First-principles data

Within PBE0-D3(BJ), the gas-phase reaction TeH → Te + H (remark: spin-orbit coupling is treated only roughly) is found to have a Te-H distance to the leaving ligand in the reactant of 1.659 Å, a total Wiberg-Mayer bond order to the leaving ligand of 1.00, a relaxed force constant of the bond that breaks of 273 N/m, a Bader charge on the leaving ligand in the reactant of -0.21 e and an electronic dissociation energy to unrelaxed fragments of 284 kJ/mol.